DFT results

compound, symmetry, functional, remark, energy of mixing from CaWO4 and MgWO4 in the I41/a structure [meV/atom]
CaMgW₂O₈, "I4̄, #82", PET-OMat-S (machine-learned potential), doubtful: the cell and its end members may not have kept one structure, 20.81